1. HgSe (Pnma), -2.25% biaxial strain in the (100) plane: PET-OMAD-S+D3(BJ) (machine-learned potential) (remark: doubtful: it relaxed to a cell whose proportions differ from the given one's by over 8%) strain-induced change in total energy 4.622 meV/atom, mean in-plane normal stress in the tension-positive convention -1.249 GPa
2. GaAlBAs3 (Imm2): HSEsol calculated band-gap energy 1.30 eV
3. Hf2ZrIr6Pt3 (C2/m, no. 12), +0.75% biaxial strain in the (001) plane: PET-OMat-S (machine-learned potential) volume per atom 16.0 A^3/atom
4. CaRhO6I (P312, no. 149): mTASK (remark: doubtful) conduction-band effective mass 2.33 m₀
5. BaRh2Cd (R-3m, no. 166): LDA volume per atom 24.1 A^3/atom
6. MoRu (Pmma): MACE-MPA-0 (machine-learned potential) formation energy from the elements 0.03 eV atom⁻¹
7. CuPt4 (I4/m), +0.8% biaxial strain in the (001) plane: r2SCAN+SOC mean density of states in a window of roughly ±0.2 eV centred on E_F 1.055 states/eV per atom, strain-induced change in total energy 1.017 meV/atom, mean in-plane normal stress in the tension-positive convention 1.483 GPa
8. SnCl2 (C2/m, no. 12), +2.4% biaxial strain in the (100) plane, other dimensions held: LDA lowest q = 0 optical phonon frequency ν_opt (minus sign if imaginary) 26.18 cm^-1